LaZnSi (P6₃/mmc, No. 194) / r²SCAN / lattice constant a 4.208 Å / lattice constant c 17.67 Å
Hf₂ZnSi (P2₁/m, No. 11), (110) facet, film 8.9 angstroms in thickness / HSE (remark: doubtful: it includes the strain energy of another functional's geometry) / surface energy 2.48 J/m²
RbSnCl₂I (P1̄, No. 2) / r²SCAN (remark: doubtful) / hole mass (harmonic mean over directions) 0.469 m_e
MnTeMoO6, sheet / HSE / lattice constant a 5.084 Å / lattice constant b 5.318 Å / height between the outermost atoms 7.703 Å
ordered Mo₀.₂₅W₀.₇₅O₃ (Cm, No. 8) / rev-vdW-DF2 / volume 12.7 Å³ per atom
Mg₃IrCu (Cmcm, No. 63) / HSE / calculated band gap 0.00 eV
LaRuGe (P4/nmm, No. 129), (100) facet, film 12.9 angstroms in thickness / r²SCAN / calculated band gap 0.00 eV
tellurantimony (Sb₂Te₃), point defect Re_Sb, site fraction 1/14 / optB86b-vdW / net spin moment of the cell 1.922 μB / largest spin moment on one atom 1.045 μB
Al2BP2As (P3m1), Si substituting for As (next to 4 Al), 1 in 8 / r²SCANh (remark: doubtful) / net spin moment of the cell 0.000 μB / largest spin moment on one atom 0.000 μB
Co2AlSi2 (P-3m1), (10-10) surface, 13.5 Å film / r²SCAN / work function 4.77 eV
YMnSi (Pnma, No. 62), point defect Mnᵢ⁰, 24-atom simulation cell, with respect to the elemental phases / r²SCAN+rVV10 (remark: doubtful: it includes the strain energy of another functional's geometry) / formation energy 2.58 eV
ordered PbS₀.₇₅Se₀.₂₅ (Pmmn, No. 59), (010) facet, film 9.0 angstroms in thickness / MS0 / calculated band gap 1.11 eV
Cd₃Zn₄S₇ (Cm, No. 8), point defect V_Zn⁰ (site 4 of 4), 28-atom simulation cell, with respect to the elemental phases / r²SCAN+D3(BJ)-ATM / formation energy 4.67 eV
ScV₄Ru₅ (P4/mmm, No. 123), (110) facet, film 6.4 angstroms in thickness / r²SCAN / work function 4.51 eV
NiCu₃ (R3̄m, No. 166), (112̄0) facet, film 3.7 angstroms in thickness / GGA-PBEsol (remark: doubtful) / density of states within about 0.2 eV of the Fermi level 0.605 states/eV per atom / spin polarisation near the Fermi level -53.03 %
SrMgO₂ (P3₁21, No. 152) / r²SCAN / bulk modulus 95 GPa
Pt₂Ni₃Sn₄ (P3m1, No. 156), (112̄0) facet, film 6.2 angstroms in thickness / r²SCAN / work function 4.63 eV
RuCoNi (Pmm2, No. 25) / r²SCAN / density of states within about 0.2 eV of the Fermi level 1.022 states/eV per atom / spin polarisation near the Fermi level -35.38 % / largest spin moment on one atom 1.964 μB
Ti₃ZnC (R3̄m, No. 166) / PBEsol+DMFT / largest lasting moment of a d shell in the paramagnet 0.156 μB / largest instantaneous moment of a d shell 1.630 μB / mass enhancement of the quasiparticles 1.247
YCo₂Si₂ (I4/mmm, No. 139), (100) facet, film 5.7 angstroms in thickness / GGA-PBEsol / surface energy 2.41 J/m²
CdHg₂STe₂ (C2, No. 5), point defect Cd_S⁰, 24-atom simulation cell, with respect to the elemental phases / r²SCAN+D4 (remark: doubtful: it includes the strain energy of another functional's geometry) / formation energy 1.64 eV
ordered Si₀.₅Sn₀.₅ (Pnnm, No. 58), (001) facet, H-capped slab of thickness 10.6 Å / mBEEF / ionization potential 5.12 eV
RuPt2Al4 (R-3m), (10-11) surface, 10.8 Å film / HSE12s+SOC / calculated band gap 0.00 eV
TiSn₄S₂Se₈ (P3m1, No. 156) / r²SCAN+D3(BJ) / lattice constant a 3.744 Å / lattice constant c 30.68 Å